CdHgSeTe (#156) was studied in PET-OMAD-S (machine-learned potential), where its elastic stiffness constant C44 equals 10.51 GPa, its ν_VRH equals 0.373, its longitudinal acoustic velocity (polycrystalline average) equals 3.003 km s⁻¹, its polycrystalline transverse sound velocity equals 1.353 km s⁻¹ and its Debye characteristic temperature from elastic data equals 144.0 K.
Within Stillinger-Weber (force field), CdHgZnTe3 (P3m1) is found to have an elastic stiffness constant C44 of 15.20 GPa, a ν_VRH of 0.327, a longitudinal acoustic velocity (polycrystalline average) of 3.275 km s⁻¹, a polycrystalline transverse sound velocity of 1.659 km s⁻¹ and a Debye characteristic temperature from elastic data of 174.7 K.
In2Ga2SSe3 (#156) was studied in SevenNet-0+D3(BJ) (machine-learned potential), where its elastic stiffness constant C44 equals 6.92 GPa.
Sn3Ge3As8 (#146) was studied in PBE, where its elastic stiffness constant C44 equals 12.88 GPa.
Within SevenNet-l3i5 (machine-learned potential), Pb2TiZrO6 (P4/mmm) is found to have an elastic stiffness constant C44 of 69.07 GPa, a ν_VRH of 0.293, a longitudinal acoustic velocity (polycrystalline average) of 5.824 km s⁻¹, a polycrystalline transverse sound velocity of 3.151 km s⁻¹ and a Debye characteristic temperature from elastic data of 437.6 K.
TaNbCN (#174) was studied in MACE-MPA-0 (machine-learned potential), where its elastic stiffness constant C44 equals 81.77 GPa, its ν_VRH equals 0.370, its longitudinal acoustic velocity (polycrystalline average) equals 5.963 km s⁻¹, its polycrystalline transverse sound velocity equals 2.712 km s⁻¹ and its Debye characteristic temperature from elastic data equals 399.6 K.
Within PBEsol, Sr6GeN2S (#123) is found to have an elastic stiffness constant C44 of 25.56 GPa.
Within MACE-MPA-0 (machine-learned potential), MnFePdNi5 (#123) is found to have an elastic stiffness constant C44 of 123.3 GPa, a ν_VRH of 0.280, a longitudinal acoustic velocity (polycrystalline average) of 5.876 km s⁻¹, a polycrystalline transverse sound velocity of 3.247 km s⁻¹ and a Debye characteristic temperature from elastic data of 470.5 K.